Simulation summary

Q: What does r2SCAN+rVV10 give for adsorbed SiCl4 on alpha-quartz SiO2(0001), 9.7 geminal SiOH/nm² (coverage 0.70 per nm², intact)?
A: The energy cost of deforming the surface to its adsorbed geometry is 0.00 eV, the E(adsorbate in adsorbed geometry) − E(relaxed free adsorbate) is 0.00 eV, the adsorbate-surface interaction energy relative to the deformed fragments is -0.37 eV, the non-local van der Waals contribution to the adsorption energy is -0.27 eV, the change in zero-point vibrational energy on adsorption is 0.01 eV and the highest harmonic wavenumber of the adsorbate is 611 cm^-1.

Q: What does r2SCAN+rVV10 give for AlMe2Cl adsorbed on bare amorphous HfO2 (coverage 0.84 per nm², intact) (remark: one small patch, and a learned potential made the glass)?
A: The energy cost of deforming the surface to its adsorbed geometry is 0.86 eV, the E(adsorbate in adsorbed geometry) − E(relaxed free adsorbate) is 1.11 eV, the adsorbate-surface interaction energy relative to the deformed fragments is -5.22 eV and the non-local van der Waals contribution to the adsorption energy is -0.38 eV.

Q: What does r2SCAN+rVV10 give for Ni(111) with adsorbed BCl3 and no other surface species or termination layer (coverage 1.20 per nm², intact) (remark: at best metastable, as a reacted form is lower in r2SCAN+rVV10)?
A: The energy cost of deforming the surface to its adsorbed geometry is 0.17 eV, the E(adsorbate in adsorbed geometry) − E(relaxed free adsorbate) is 2.04 eV, the adsorbate-surface interaction energy relative to the deformed fragments is -3.70 eV, the non-local van der Waals contribution to the adsorption energy is -0.52 eV, the change in zero-point vibrational energy on adsorption is -0.02 eV and the highest harmonic wavenumber of the adsorbate is 576 cm^-1.

Task: estimate the r2SCAN+rVV10 result for GaCl on the hydroxylated (0001) face of alpha-phase Al2O3 bearing 15.3 bridging OH nm⁻² (coverage 0.73 per nm², intact) (remark: partly dissociated, with a bond stretched by over 18%).
Answer: energy cost of deforming the surface to its adsorbed geometry 0.83 eV, E(adsorbate in adsorbed geometry) − E(relaxed free adsorbate) 0.59 eV, adsorbate-surface interaction energy relative to the deformed fragments -2.58 eV, non-local van der Waals contribution to the adsorption energy -0.26 eV, change in zero-point vibrational energy on adsorption 0.02 eV and highest harmonic wavenumber of the adsorbate 180 cm^-1

Q: What does r2SCAN+rVV10 give for TiF4 adsorbed on Ru(0001), with a quarter layer of O in hcp hollows (2×2) (coverage 0.99 per nm², intact) (remark: a bond of the surface opens)?
A: The energy cost of deforming the surface to its adsorbed geometry is 1.27 eV, the E(adsorbate in adsorbed geometry) − E(relaxed free adsorbate) is 2.64 eV, the adsorbate-surface interaction energy relative to the deformed fragments is -5.08 eV, the non-local van der Waals contribution to the adsorption energy is -0.43 eV, the change in zero-point vibrational energy on adsorption is 0.02 eV and the highest harmonic wavenumber of the adsorbate is 755 cm^-1.

Q: What does r2SCAN+rVV10 give for OH adsorbed on H-terminated Si(100)-(2×1) with one H per dimer atom (coverage 0.85 per nm², intact) (remark: a bond of the surface opens)?
A: The energy cost of deforming the surface to its adsorbed geometry is 2.18 eV, the E(adsorbate in adsorbed geometry) − E(relaxed free adsorbate) is 0.01 eV, the adsorbate-surface interaction energy relative to the deformed fragments is -4.76 eV, the non-local van der Waals contribution to the adsorption energy is -0.09 eV, the change in zero-point vibrational energy on adsorption is 0.13 eV and the highest harmonic wavenumber of the adsorbate is 3835 cm^-1.

Task: estimate the r2SCAN+rVV10 result for Ir(111) with adsorbed HCHO and no other surface species or termination layer (coverage 0.98 per nm², intact) (remark: at best metastable, as a reacted form is lower in r2SCAN+rVV10).
Answer: energy cost of deforming the surface to its adsorbed geometry 0.15 eV, E(adsorbate in adsorbed geometry) − E(relaxed free adsorbate) 2.07 eV, adsorbate-surface interaction energy relative to the deformed fragments -3.39 eV, non-local van der Waals contribution to the adsorption energy -0.27 eV, change in zero-point vibrational energy on adsorption 0.10 eV and highest harmonic wavenumber of the adsorbate 3085 cm^-1

Task: estimate the r2SCAN+rVV10 result for MeSO3H adsorbed on TiN(111), with a full layer of O in the places of the next N, and H on one O in three (coverage 1.08 per nm², intact) (remark: an idealized termination; at best metastable, as a reacted form is lower in r2SCAN+rVV10).
Answer: energy cost of deforming the surface to its adsorbed geometry 0.11 eV, E(adsorbate in adsorbed geometry) − E(relaxed free adsorbate) 0.20 eV, adsorbate-surface interaction energy relative to the deformed fragments -1.46 eV and non-local van der Waals contribution to the adsorption energy -0.29 eV